DFT results

DFT-LDA run on CuCo3Ni2S8 (space group R3m, No. 160), V_Ni^{0} defect (6-fold site), relative to the pure elements, supercell of 28 atoms (remark: doubtful: it includes the strain energy of another functional's geometry) finished: formation energy = 2.77 eV
DFT (r2SCAN) run on Pb2AsI (space group R3m, No. 160), As_i^{0} defect, relative to the pure elements, supercell of 28 atoms finished: formation energy = 1.40 eV
DFT (PBEsol) run on Pd2SbTe3 (space group P-3, No. 147), Te_i^{0} defect, relative to the pure elements, supercell of 36 atoms (remark: doubtful) finished: formation energy = 1.71 eV
hybrid DFT (HSE06) run on Ti2WCu (space group P4/mmm, No. 123), Ti_Cu^{0} defect, relative to the pure elements, supercell of 32 atoms (remark: doubtful: it includes the strain energy of another functional's geometry) finished: formation energy = 0.64 eV
DFT (PBEsol) run on ordered GaAs0.125Sb0.875 (space group Amm2, No. 38), Ga_i^{0} defect, relative to the pure elements, supercell of 32 atoms (remark: doubtful) finished: formation energy = 1.42 eV
hybrid DFT (HSE06) run on RbNaPtAs2 (space group C2/c), neutral Na vacancy, 30-atom cell, from the pure elements (remark: doubtful: it includes the strain energy of another functional's geometry) finished: formation energy = 1.60 eV
DFT (PBEsol) run on Sn4Ge3Si5 (space group Pmm2, No. 25), Ge_Sn^{0} defect (site 2 of 4), relative to the pure elements, supercell of 24 atoms finished: formation energy = -0.22 eV
DFT (r2SCAN) run on InGa2Al5N8 (space group Pmm2), neutral N vacancy (site 3 of 6), 32-atom cell, from the pure elements finished: formation energy = 4.57 eV
DFT (PBEsol) run on CaW2B6 (space group Immm, No. 71), V_B^{0} defect (3-fold site), relative to the pure elements, supercell of 27 atoms finished: formation energy = 2.70 eV
DFT (PBEsol) run on Ge6S3Se2Te (space group Cm, No. 8), S_Se^{0} defect (site 2 of 2), relative to the pure elements, supercell of 36 atoms finished: formation energy = -0.06 eV
DFT (r2SCAN) run on TaCu4Zn5 (space group P4/mmm), neutral Cu-on-Zn antisite (site 1 of 3), 40-atom cell, from the pure elements finished: formation energy = 0.18 eV
DFT (r2SCAN) run on ZrTiGe2O8 (space group Cm, No. 8), V_O^{0} defect (site 2 of 8), relative to the pure elements, supercell of 36 atoms finished: formation energy = 3.24 eV
DFT (PBEsol) run on Ta2WMo2 (space group Fmm2, No. 42), Ta_W^{0} defect, relative to the pure elements, supercell of 35 atoms finished: formation energy = -0.13 eV
DFT (r2SCAN) run on WAl3 (space group Pmm2, No. 25), W_Al^{0} defect (site 1 of 3), aluminum-rich, 32 atoms/cell finished: formation energy = 1.52 eV
TM run on ordered CdSe0.5Te0.5 (space group P3m1, No. 156), Cd_Te^{0} defect, relative to the pure elements, supercell of 36 atoms (remark: doubtful: it includes the strain energy of another functional's geometry) finished: formation energy = 3.08 eV
DFT-LDA run on RuNi3Si8 (space group Fmmm, No. 69), V_Ni^{0} defect (site 2 of 2), relative to the pure elements, supercell of 24 atoms (remark: doubtful: it includes the strain energy of another functional's geometry) finished: formation energy = 2.52 eV
DFT (PBEsol) run on Pb4S2SeTe (space group C2, No. 5), Pb_Te^{0} defect, relative to the pure elements, supercell of 32 atoms finished: formation energy = 2.17 eV
DFT (r2SCAN) run on CuAlTiS4 (space group Imma, No. 74), Ti_i^{0} defect, relative to the pure elements, supercell of 28 atoms finished: formation energy = -0.63 eV
DFT (r2SCAN) run on Ca2Ir4ZnP3 (space group P-4m2), neutral Zn-on-P antisite (5-fold site), 30-atom cell, from the pure elements finished: formation energy = 1.25 eV
PET-MAD-S 1.6 (machine-learned potential) run on Y4Pd3Cu (space group Pmm2, No. 25), V_Y^{0} defect (next to 2 Cu and 5 Pd), relative to the pure elements, supercell of 32 atoms finished: formation energy = 2.97 eV
vdW-DF3-opt2 run on BaMg2AgGe (space group I4mm), neutral Ge-on-Ag antisite, 25-atom cell, from the pure elements (remark: doubtful: it includes the strain energy of another functional's geometry) finished: formation energy = -0.66 eV
GAM run on MgCdZnSe3 (space group P3m1, No. 156), Cd_Zn^{0} defect (site 2 of 2), relative to the pure elements, supercell of 48 atoms (remark: doubtful: it includes the strain energy of another functional's geometry) finished: formation energy = 0.25 eV
DFT-LDA run on MnCu2TeO6 (space group R3, No. 146), V_Cu^{0} defect (3-fold site), relative to the pure elements, supercell of 40 atoms (remark: doubtful: it includes the strain energy of another functional's geometry) finished: formation energy = 0.55 eV
DFT (PBEsol) run on MnCu4In (space group P6_3mc, No. 186), Cu_Mn^{0} defect, relative to the pure elements, supercell of 36 atoms finished: formation energy = -0.07 eV